DFT results

We ran PET-OMat-S (machine-learned potential) on ZnAl2SeS3 [Cm, monoclinic] and found that its mixing enthalpy with respect to P-42m ZnAl2Se4 and P-42m ZnAl2S4 is 4.700 meV/atom.